First-principles data

Ag₂Cl₆Re [I4/m] by r2SCAN+rVV10 → site magnetic moment (max.) 1.74 Bohr magnetons, magnetization 0.00 T, energy by which FM order is favored over the best competing order -16.1 meV per magnetic atom
Br₆CoTh [R-3] by r2SCAN+U → site magnetic moment (max.) 2.69 Bohr magnetons, magnetization 0.00 T, energy by which FM order is favored over the best competing order -1 meV per magnetic atom